Q: What does harmonic transition-state theory on r2SCAN+rVV10//rev-vdW-DF2 give for the reaction Ir(MeCp)(cod)* → Ir(cyclo[CCH2CH2CHCHCH2CH2CH])(MeCp)* + H* on Ir(111) precovered with 3.7 NH per nm² (1.61 nm² cell, cod: 1,5-cyclooctadiene) (remark: the same calculation in rev-vdW-DF2 missed its lab check on clean surfaces' barriers; the layer has a lower arrangement that the search missed; the search may have missed a lower arrangement of the layer; may be too fast, as any rise to the separated fragments isn't counted)?
A: The log10 of the forward rate constant in s⁻¹ (200 °C) is 4.5, the log10 of the forward rate constant in s⁻¹ (300 °C) is 5.9 and the log10 of the forward rate constant in s⁻¹ (400 °C) is 7.0.